Crystal & Symmetry & Case & Theory & Result \\
\hline
CuZnS2 & I-42d & (211) surface & DFT (r2SCAN) & surface energy γ 0.61 J m-2 \\
TiN/HfO2 (1.8 nm)/SiO2 (0.7 nm) gate stack with 3 vacancies in the oxygen plane, 4 vacancies in the contact plane and 1 O in the second plane & - & - & VASP (PBE) & threshold gate voltage -0.544 V; channel charge per unit area 20.6 10¹²/cm²; Φm,eff 3.66 eV \\